crystal; method; remark; result
SiH3N(C(CH3)(NCH3))(CH3) adsorbed on Si-terminated IrSi(011) (axes b < a < c); rev-vdW-DF2; some starts fell apart, so it may be short-lived; "ΔZPE_ads 0.05 eV; q_Bader(ads) -0.08 e; ΔWF on adsorption, 1.57 nm² per adsorbate -1.17 eV; top harmonic vibrational frequency of the adsorbed species 3074 1/cm"
CH₃NH₂/HfSi(210) (Si termination, lattice parameters b < c < a); rev-vdW-DF2; -; "ΔZPE_ads 0.08 eV; q_Bader(ads) 0.02 e; ΔWF on adsorption, 1.07 nm² per adsorbate -0.82 eV; top harmonic vibrational frequency of the adsorbed species 3409 1/cm"